Computed values

DFT (PBE) run on Hf3TiCN3 (P4mm) finished: a-axis lattice constant = 3.192 angstrom, c-axis length = 9.001 angstrom, density = 11.54 g/cm^3, average nearest-neighbor distance = 2.192 angstrom, smallest interatomic separation = 2.140 angstrom